Simulation summary

* orthorhombic CaAgSb [Pnma], valence-band holes: HSE06 + spin-orbit coupling thermopower S with 1e+18 carriers/cm³ at 900 K 67 μV/K, thermopower S with 1e+19 carriers/cm³ at 900 K 178 μV/K, thermopower S with 1e+20 carriers/cm³ at 900 K 115 μV/K
* orthorhombic lanthanum ditelluride [Pma2], negative charge carriers (e⁻): r2SCAN + spin-orbit coupling (remark: The undoped crystal's own electrons and holes change the coefficient by 10 μV/K or more up to 10²⁰ per cm³ at 300 K, up to 10²⁰ at 600 K and up to 10²¹ at 900 K, and the second set's often at heavier doping and lower temperature too. Those values, of which some even have their sign reversed, hang on the overlap, and on giving electrons and holes the same relaxation time. r2SCAN can close a real gap. HSE06 gives these bands no gap) thermopower S with 1e+18 carriers/cm³ at 900 K 72 μV/K, thermopower S with 1e+19 carriers/cm³ at 900 K 71 μV/K, thermopower S with 1e+20 carriers/cm³ at 900 K 55 μV/K, thermopower S with 1e+21 carriers/cm³ at 900 K -66 μV/K